Computed values

- C₂H₄(ads) → CH₂CH(ads) + H(ads) on the Ru(0001) surface: harmonic transition-state theory on RPBE//rev-vdW-DF2 log10 of the forward rate constant in s⁻¹ at 200 °C 11.1, log10 of the forward rate constant in s⁻¹ at 300 °C 11.5, log10 of the forward rate constant in s⁻¹ at 400 °C 11.7, log10(k_rev/s⁻¹) at 300 °C, per site at unit coverages 8.0, log10 of the reaction probability per gas-surface collision at 300 °C -0.8
- the reaction COOH* → CO2* + H* on Mo(111): harmonic transition-state theory on RPBE//rev-vdW-DF2 log10 of the forward rate constant in s⁻¹ at 200 °C 8.8, log10 of the forward rate constant in s⁻¹ at 300 °C 9.5, log10 of the forward rate constant in s⁻¹ at 400 °C 10.0, log10(k_rev/s⁻¹) at 300 °C, per site at unit coverages -1.0